Simulation summary

According to r2SCAN, Ba1 Ge1 O4 Pb1 (space group No. 19) (at 300 kelvin) has an ω at 50% κ_ph accumulation of 27 cm^-1 and an ω at 90% κ_ph accumulation of 106 cm^-1.
According to r2SCAN, kesterite Cu2ZnGeS4 (space group No. 82) (at 600 kelvin) has an ω at 50% κ_ph accumulation of 40 cm^-1 and an ω at 90% κ_ph accumulation of 70 cm^-1.
According to r2SCAN, Na2Ca2(CO3)3 (space group Amm2) (at 300 K) has an ω at 50% κ_ph accumulation of 72 cm^-1 and an ω at 90% κ_ph accumulation of 226 cm^-1.
At the r2SCAN+rVV10 level, Br2 Nb1 S2 (space group No. 12) (at 600 kelvin) shows an ω at 50% κ_ph accumulation of 40 cm^-1 and an ω at 90% κ_ph accumulation of 98 cm^-1.
At the r2SCAN level, Sr2InRh3O8 (space group R3m) (at 600 K) shows an ω at 50% κ_ph accumulation of 110 cm^-1 and an ω at 90% κ_ph accumulation of 263 cm^-1.
According to r2SCAN+rVV10, Sr2CaSnSe4 (space group P2/m) (at 300 K) has an ω at 50% κ_ph accumulation of 47 cm^-1 and an ω at 90% κ_ph accumulation of 124 cm^-1.
According to r2SCAN+U, Co2 F2 O3 Se1 (space group No. 62) (at 600 kelvin) has an ω at 50% κ_ph accumulation of 58 cm^-1 and an ω at 90% κ_ph accumulation of 203 cm^-1.
According to r2SCAN, Cu2 Ni1 S4 Si1 (space group No. 42) (at 600 kelvin) has an ω at 50% κ_ph accumulation of 44 cm^-1 and an ω at 90% κ_ph accumulation of 82 cm^-1.
According to r2SCAN+rVV10, Sc2TeSe2 (space group Immm) (at 300 K) has an ω at 50% κ_ph accumulation of 54 cm^-1 and an ω at 90% κ_ph accumulation of 150 cm^-1.
At the r2SCAN level, Y3IrO6 (space group R-3) (at 600 K) shows an ω at 50% κ_ph accumulation of 57 cm^-1 and an ω at 90% κ_ph accumulation of 150 cm^-1.
According to r2SCAN+rVV10, Al1 As1 Se1 Si1 (space group No. 156) (at 300 kelvin) has an ω at 50% κ_ph accumulation of 69 cm^-1 and an ω at 90% κ_ph accumulation of 126 cm^-1.
According to r2SCAN+rVV10, Cs2 Pa1 Se6 Y2 (space group No. 12) (at 300 kelvin) has an ω at 50% κ_ph accumulation of 33 cm^-1 and an ω at 90% κ_ph accumulation of 116 cm^-1.
According to r2SCAN+U, Mn1 O4 Zn2 (space group No. 95) (at 600 kelvin) has an ω at 50% κ_ph accumulation of 57 cm^-1 and an ω at 90% κ_ph accumulation of 97 cm^-1.
According to r2SCAN+rVV10, Ga2 S3 (space group No. 8) (at 600 kelvin) has an ω at 50% κ_ph accumulation of 45 cm^-1 and an ω at 90% κ_ph accumulation of 118 cm^-1.
At the r2SCAN level, protoenstatite (MgSiO3) (at 300 kelvin) shows an ω at 50% κ_ph accumulation of 108 cm^-1 and an ω at 90% κ_ph accumulation of 326 cm^-1.
According to r2SCAN+rVV10, Cs1 Pd1 Te1 (space group No. 12) (at 300 kelvin) has an ω at 50% κ_ph accumulation of 28 cm^-1 and an ω at 90% κ_ph accumulation of 144 cm^-1.
According to r2SCAN+rVV10, As2 O1 Se1 Sr5 (space group No. 36) (at 600 kelvin) has an ω at 50% κ_ph accumulation of 41 cm^-1 and an ω at 90% κ_ph accumulation of 147 cm^-1.
According to r2SCAN+rVV10, K4HgAs2 (space group R-3m) (at 300 K) has an ω at 50% κ_ph accumulation of 26 cm^-1 and an ω at 90% κ_ph accumulation of 80 cm^-1.
At the r2SCAN+U level, Cr3 Mn3 O8 (space group No. 12) (at 300 kelvin) shows an ω at 50% κ_ph accumulation of 80 cm^-1 and an ω at 90% κ_ph accumulation of 224 cm^-1.
At the r2SCAN level, Ag4GeP10 (space group R3m) (at 600 K) shows an ω at 50% κ_ph accumulation of 34 cm^-1 and an ω at 90% κ_ph accumulation of 131 cm^-1.
At the r2SCAN+U level, glaserite-type Na3Fe(PO4)2 (at 300 kelvin) shows an ω at 50% κ_ph accumulation of 69 cm^-1 and an ω at 90% κ_ph accumulation of 279 cm^-1.
According to r2SCAN, TiCoRuAl (space group F-43m) (at 300 K) has an ω at 50% κ_ph accumulation of 139 cm^-1 and an ω at 90% κ_ph accumulation of 255 cm^-1.
According to r2SCAN+U, MgFeP2O7 (space group P-1) (at 300 K) has an ω at 50% κ_ph accumulation of 70 cm^-1 and an ω at 90% κ_ph accumulation of 201 cm^-1.
According to r2SCAN, Rh1 S1 Sn1 (space group No. 14) (at 300 kelvin) has an ω at 50% κ_ph accumulation of 55 cm^-1 and an ω at 90% κ_ph accumulation of 107 cm^-1.